Calculated properties

Compound & Space group & Case & Method & Result \\
\hline
PdTe6V2 & C2/m & isolated sheet, layer count 2 & rVV10 & E_vac − E_F 4.88 eV \\
PtU & R-3m & (11-20) slab, 4.3-Å-thick slab & PBEsol & magnetic moment 1.16 μB per atom \\